2H-MoS2 (P63/mmc) with Cl on 1% of the S sites (3.7×10²⁰ cm⁻³), bulk layered crystal, periodic array of neutral dopants, at the undoped r2SCAN+rVV10 lattice, site symmetry m, no spin-orbit coupling / LAK on r2SCAN+rVV10 geometries (remark: not checked against measurements; another form is close in energy, and other methods may prefer it) / Cl contribution to the conduction band minimum: 1.4 % / CB edge exchange splitting (minority spin minus majority spin): -0.001 eV